Computed values

With LDA, we obtain for Ba5Ti4O13 (Fmm2) (remark: the same calculation in r2SCAN+rVV10 missed its lab check; functionals disagree over twofold along one direction; the cell is polar, so this may be a frozen ferroelectric's response) a static dielectric constant (at 0 K) of 86.